DFT results

| compound | symmetry | case | functional | remark | result |
|---|---|---|---|---|---|
| a shorted capacitor of polar (Pca21) Hf0.5Zr0.5O2 (111) between Ru(0001) electrodes | - | 6 cation planes thick, ordered alloy, hcp Ru strained to fit the film, abrupt single-domain model, polarization counted from cubic fluorite, with W in place of the metal of the electrode's first plane at its top interface, polarized away from the top interface | LDA on r2SCAN+rVV10 geometries | not checked against measurements | internal electric field along the film normal (positive along the polarization) 3.0 MV/cm |
| β-Si3N4(0001) with 6.0 NH2 and 6.0 NH per nm² | - | surface N atom (bonded to H and Si, and to Si of the adsorbate; donating an H bond to N; level with the adsorbate-free surface's top heavy atom) beside the adsorbed product of the step N-SiH2(NEt2)* + NH2 → N-SiH(NH2)(NEt2)* + H (earlier: SiH2(NEt2)2 binds at N-H and loses NEt2 as HNEt2), coverage 0.67 per nm² | r2SCAN on r2SCAN+rVV10 geometries | the product may have lower forms | ground-state Bader charge of N -2.01 e; Bader charge of N with the core hole (hole charge included) -1.59 e |
| reaction of H₃O⁺(aq) with the InP model cluster In(OH)₂(H₂O)-PH₂ that hydrolyzes the In–P bond | - | 3 extra explicit H2O, [etchant] = 1 M, hydrolysis pathway | r2SCAN-D4/SMD//B3LYP-D4 | this method missed its lab check; the metal has fewer neighbors than in many solids, so may react far more easily than its film; the metal may hold too few waters; ωB97M-V's barriers on metals are below measured ones | ΔG‡ at 25 °C (maximum rise in G from the reactants or any prior minimum) 74.7 kJ/mol; log10 k (Eyring, per bond, k in s⁻¹, 25 °C, 1 M etchant) -0.3 |
| the reaction AlH(CH3)2* → Al(CH3)2* + H* on Al-terminated RuAl(100) precovered with 1.9 dmbd per nm² | - | 1.61 nm² cell, dmbd: 2,3-dimethylbutadiene | optB88-vdW//rev-vdW-DF2 | the same calculation in rev-vdW-DF2 missed its lab check on clean surfaces' barriers; the clean surface's cell may differ in width | ΔETS relative to the clean surface (gas-phase reference for both) 0.46 eV |
| single cobalt adatom at the B-type step edge, with its triangular microfacet, on zirconium (0001) | - | - | RPBE | the same calculation in r2SCAN+rVV10 missed its lab check on barriers; the program warned about an electronic state; functionals disagree on its spin; the slab's magnetism may be an artefact | upper-terrace surface diffusion activation energy, hop mechanism 0.282 eV; Ed for hopping along the lower side of the step edge 0.054 eV; Ea for step descent by hopping (initial state at the upper step edge) 1.329 eV; saddle-point energy for hopping down the step relative to the terrace-diffusion saddle point 0.966 eV; step-edge exchange barrier for downward transport, referenced to the adatom at the upper edge 0.317 eV; Ehrlich-Schwoebel (ES) barrier, exchange mechanism, as descent saddle minus terrace saddle -0.047 eV |
| H interstitial in amorphous In-Ga-O (In:Ga = 1:2) | - | sample #6 (180 atoms), Fermi level at the CBM, relative to ½H₂ | r2SCAN | a learned potential made the glass; the activation energy is too high, to judge by measurements | combined formation (lowest) and long-range migration energy, E_f + Eb, in the +1 charge state 0.31 eV |
| amorphous oxide of Ga and Zn in the atomic ratio 1:1 | - | Zn atom (bonded to 4 O; 2.65 Å from the defect) at interstitial H (charge -1; as a hydroxyl; nearest metals Ga at 2.4 Å, Ga at 2.6 Å, Zn at 2.7 Å, Ga at 2.8 Å and Ga at 2.8 Å) | LAK on r2SCAN geometries | such values missed their lab check; a learned potential made the glass; metals trap two of the electrons; the sign means little, as η is near 1 | QCC C_Q for Zn-67 -24.9 MHz |
| Br/Si(100)-(2×1) (1 ML, one Br per dimer atom) | - | surface Si atom (bonded to 3 Si, and to C of the adsorbate; 2.0 Å below the adsorbate-free surface's top heavy atom) beside reacted GaMe3 (split into C2H6BrGa (with Br from the slab, with no bond to the surface) and CH3 (on Si)), θ = 0.85 nm⁻² | r2SCAN on r2SCAN+rVV10 geometries | other products may be lower | ground-state Bader charge of Si 0.92 e; Bader charge of Si with the core hole (hole charge included) -0.64 e |
| SnF₄ (bulk) | I4/mmm | etch reaction SnF4(s) + 2 Htfac(g) → SnF2(tfac)2(g) + 2 HF(g) (tfac = trifluoroacetylacetonate) | HSE06-D3(BJ)//r2SCAN+rVV10 | only r2SCAN+rVV10 has a lab check's verdict | total reaction energy per atom removed 0.96 eV |
| hydroxylated α-Al₂O₃(0001) with a bridging OH density of 15.3 nm⁻² | - | band of the bend of OH bonded to three Al (the higher in wavenumber of 2 such; one mode per cell) at the reacting site after the step O-SiMe3* + Al2Me6 → O-Al2Me5* + SiMe4 (earlier: SiMe3(NMe2) binds at O-H and loses NMe2 as HNMe2), computational cell 1.4 nm² in area | PBEsol | such values missed their lab check in r2SCAN+rVV10; the product may have lower forms | harmonic frequency ω 1250 cm-1 |
| wurtzite ZnO | - | Mg–Ag complex (MgZn–AgZn), charge +1, spin 1, about C1 symmetry, nucleus: Ag with 4 O at 2.08 to 2.13 Å, part of the defect and with the most spin | r2SCAN on HSE06 geometries | transition-metal guests' couplings missed their lab check; the orbital term is left out, and may be large | isotropic component of the silver-107 hyperfine tensor 57.2 MHz; (A∥ − A_iso)/2 for ¹⁰⁷Ag -3.93 MHz |
| P on Si's site near the interface of nitrided SiO2 on the polar faces of 4H-SiC | - | 0.7 Å deep on the 4H-SiC side of interface 1, nitrided SiO₂/Si-face 4H-SiC(0001) | HISS | one site in one model; one charge is only metastable; the same calculation in HSE06 missed its lab check | Fermi level above the 4H-SiC VBM at which charge states +1 and -1 have equal formation energy 3.69 eV |
| amorphous In-Ga-Zn-O (In:Ga:Zn = 5:1:6) | - | Zn atom (bonded to 5 O; 3.65 Å from the defect) at interstitial H (charge -1; as H on metal; nearest metals Zn at 1.7 Å, Zn at 1.8 Å, Zn at 2.9 Å, Zn at 2.9 Å and In at 3.1 Å) | r2SCAN | such values missed their lab check; a learned potential made the glass; usually not the lowest form at this charge; the sign means little, as η is near 1 | QCC C_Q for Zn-67 22.2 MHz; EFG asymmetry parameter η 0.94 |
| acid dissociation [Y(C₄H₅O₆)(H₂O)₆]²⁺ ⇌ [Y(C₄H₄O₆)(H₂O)₅]⁺ + H₂O + H⁺ in water | - | ligand, in any protonation state: L-tartrate | PBE0-D3(BJ)/SMD//B3LYP-D4 with no outer waters and a literature proton hydration energy | the same calculation in ωB97M-V/SMD missed its lab check; the method's mean absolute error on like measurements is 4.1 log units | acid dissociation exponent at 25 °C 1.5 |
| SiI₃CH₃* dissociation to SiI₂CH₃* and I* on C54-phase TiSi₂(131) with mixed Si/Ti termination (indexed with a < b < c) | - | - | harmonic transition-state theory on r2SCAN+rVV10//rev-vdW-DF2 | the same calculation in rev-vdW-DF2 missed its lab check on barriers; it probably has a faster way to split; further bonds break past the saddle | log10 of the backward rate constant in site⁻¹ s⁻¹ at 300 °C and unit coverages 1.4; log10 of the reaction probability per incident gas molecule at 300 °C 0.0 |
| N₂O on acac-precovered Mo(110) (2.3 acac/nm²) | - | 1.75 nm² cell, acac: acetylacetonate | r2SCAN+rVV10//rev-vdW-DF2 | the same calculation in rev-vdW-DF2 missed its lab check on clean surfaces; the layer rearranges into a higher form than its reference, and a lower one may exist; an adsorbed state may be short-lived; it may split as it lands; the layer has a lower arrangement that the search missed | adsorption energy (negative values indicate binding) -3.08 eV |